First-principles data

| Formula | Case | Functional | Closest Si(ads)–Co(surf) contact [Å] | Shortest adsorbate-surface Si-Si bond length [Å] | Maximum Si–H bond distance in the adsorbate [Å] | Si-I bond length of the adsorbed species [Å] |
|---|---|---|---|---|---|---|
| adsorbed SiH₂I on the Si-terminated CoSi₂(111) slab with a preadsorbed iPr-amd coverage of 1.3 nm⁻² | 1.49 nm² cell, iPr-amd: N,N'-diisopropylacetamidinate | rev-vdW-DF2 | 2.28 | 2.73 | 1.51 | 2.60 |